- Pt₃Au₆ZnHg₂ (Cmm2), (100)-plane biaxial strain: +2%, cell clamped out of plane: HSE06 hybrid DFT density of electronic states g(E) within roughly 0.4 eV on either side of the Fermi level 0.256 states/eV per atom, strain energy 11.39 meV per atom, ⟨σ_∥⟩ (tension positive) 4.962 GPa
- ordered Zr₂Si₀.₂₅Ge₀.₇₅ (P422): TM density of electronic states g(E) within roughly 0.4 eV on either side of the Fermi level 0.557 states/eV per atom, energy of mixing ΔE_mix (reference states: Zr₂Si and Zr₂Ge, both in space group I4/mcm) 1.057 meV per atom
- W₂Nb₂SSe₇ (P3m1): rVV10 density of electronic states g(E) within roughly 0.4 eV on either side of the Fermi level 0.434 states/eV per atom, G_VRH 26.54 GPa, E_VRH 67.63 GPa, elastic stiffness constant C11 156.0 GPa, elastic stiffness constant C12 45.07 GPa, elastic stiffness constant C13 12.36 GPa
- NbV5In2 (I4/mmm): HSE06 hybrid DFT density of electronic states g(E) within roughly 0.4 eV on either side of the Fermi level 0.512 states/eV per atom, max. Γ phonon freq. (computed cell) 301.8 1/cm, energy of mixing ΔE_mix (reference states: Nb₃In and V₃In, both in space group P4/mmm) 48.56 meV per atom